beta-Y2Si2O7 (space group C2/m), Cr substituting for Si, 10% Cr | r2SCAN+rVV10 | computed widest gap near the Fermi level 2.230 eV | computed gap between filled and empty levels 2.230 eV
V5S8 (space group C2/m), Au substituting for S (site 2 of 3), 1 in 16 | r2SCAN meta-GGA | net spin moment of the cell 19 μB | largest spin moment on one atom 2.008 μB
Cu4ZnHgGe2S2Se6 (space group Cm) | r2SCAN meta-GGA | mean distance from Hg to its 4 nearest neighbours 2.633 Å | mean distance from Zn to its 4 nearest neighbours 2.474 Å
strontium calcium silver oxide (SrCaAg2O4) (space group P-1) | r2SCAN meta-GGA | hole mass (harmonic mean over directions) 0.746 m_e | shear modulus (Hill average) 41.12 GPa | Young's modulus (Hill average) 108.3 GPa | energy of mixing from SrAgO2 and CaAgO2 in the C2/m structure 4.633 meV/atom | Poisson's ratio (Hill average) 0.317 | longitudinal speed of sound in a polycrystal 5.111 km/s
Hf4RhCu intermetallic (space group P4/mmm), neutral Hf monovacancy (next to 4 Cu and 9 Hf), 24-atom supercell | DFT (PBEsol) | density of states within about 0.4 eV of the Fermi level 0.881 states/eV per atom
calcium indium oxide (Ca3InO) (space group P6_3/mmc), (11-20) surface, 13.7-Å-thick slab | HISS | computed band gap 0.00 eV
MgPbSSe(11-20) surface (space group P-6m2), 3.9-Å-thick slab | DFT (PBEsol) | computed band gap 2.04 eV
Sc3SiS2 (space group Immm), neutral Si on the S site, 30-atom cell, chemical potentials of the pure elements | r2SCAN meta-GGA | formation energy 3.09 eV
MgPb3S2Se2(10-10) surface (space group R-3m), 4.7-Å-thick slab | r2SCAN meta-GGA | computed band gap 1.98 eV
lanthanum iridium silver antimonide (La2Ir3AgSb4) (space group C222), substitutional Ga impurity at the Sb site (site 3 of 3), substitution level 1/12 | HSE06 hybrid DFT | density of states within about 0.4 eV of the Fermi level 0.374 states/eV per atom
InAlS2Se (space group Cmc2_1) | DFT-LDA (remark: doubtful: it includes the strain energy of another functional's geometry) | formation energy -0.83 eV/atom
Ca2MoO5 (space group C2), (100) surface, 8.6 Å film | HSE06 hybrid DFT | computed smallest direct gap 4.343 eV
mercury zinc sulfide (HgZnS2) (space group Pna2_1) | HSE06 hybrid DFT | volume 22.7 Å³/atom
Co3In7 intermetallic (space group Im-3m), neutral Co on the In site (7-fold site), 40-atom simulation cell, In-rich chemical potentials | r2SCAN meta-GGA | formation energy 0.97 eV
MgTlO6I (space group P312) | r2SCAN meta-GGA | lattice constant a 5.177 Å | lattice constant c 4.685 Å
Sr2MnAsO6 (space group I4/m), substitutional N impurity at the O site (site 1 of 2), substitution level 1/24 | DFT (PBEsol) | lattice constant a 5.401 Å | lattice constant c 7.634 Å | mean distance from the doped site to its 2 nearest neighbours 1.823 Å | change in volume per atom -0.757 %
In3GaAl4N8 (space group Pm) | DD-r2SCANH | computed widest gap near the Fermi level 3.094 eV | computed gap between filled and empty levels 3.094 eV
ZnTe (space group P42/mnm), (100) surface, 7.4 Å film | r2SCAN+SOC | electron affinity 4.19 eV; vs experiment: ZnTe (F-43m): electron affinity 3.5 eV (approximate value)
ScTiCo2 intermetallic (space group Fm-3m) | DFT (PBEsol) | computed band gap 0.00 eV
Sb2Te3 (space group P-3m1) | r2SCAN+D3(BJ) | formation energy -0.13 eV/atom; vs experiment: Sb2Te3 (rhombohedral, R-3m): formation enthalpy -56.5 kJ/mol (298 K)
LaYCu2S2Te2 (space group Pc) | r2SCAN meta-GGA | bulk modulus 66 GPa
La5Sb3Br (space group P6_3/mcm), neutral Sb on the Br site, 36-atom supercell | HSE06 hybrid DFT | density of states within about 0.4 eV of the Fermi level 0.619 states/eV per atom
Ti2Ir9Co intermetallic (space group P4/mmm), substitutional Ru impurity at the Ir site (site 1 of 4), substitution level 1/36 | DFT (PBEsol) (remark: not the ground state) | substitution energy 0.18 eV
Hf2TaRu intermetallic (space group P4/mmm) | PET-MAD-S 1.6 (machine-learned potential) | volume 18.4 Å³/atom
potassium nickel fluoride (K2NiF6) (space group Fm-3m), (111) surface, 14.0-Å-thick slab | HSE06 hybrid DFT | computed smallest direct gap 4.744 eV
HfTaS3Se (space group Pm), sheet, 1 layer | r2SCAN meta-GGA (remark: doubtful) | work function 5.19 eV
Ta4V3Rh (space group P4/mmm), W substituting for Ta, 1 in 16 | r2SCAN meta-GGA | lattice constant a 4.436 Å | lattice constant c 6.309 Å | mean distance from the doped site to its 8 nearest neighbours 2.696 Å | change in volume per atom -0.474 %
Ti2TaSiGe5 (space group C2) | PET-OMAD-S (machine-learned potential) | transverse speed of sound in a polycrystal 3.426 km/s | elastic Debye temperature 454.4 K
NdRh2B2C (space group I4/mmm) | DFT (PBEsol) | net magnetic moment 0.50 μB/atom
GeS2 (space group I-42d), substitutional Ni impurity at the Ge site, substitution level 1/10 | DFT (PBEsol) | net spin moment of the cell 2 μB | largest spin moment on one atom 0.739 μB
rutile SnO2 (space group P4_2/mnm), substitutional Ni impurity at the Sn site, substitution level 1/8 | HSE06 hybrid DFT | computed gap between filled and empty levels 1.584 eV
Y2Cu2Ga intermetallic (space group Cmmm), (110) surface, 3.9-Å-thick slab | r2SCAN meta-GGA | density of states within about 0.2 eV of the Fermi level 0.914 states/eV per atom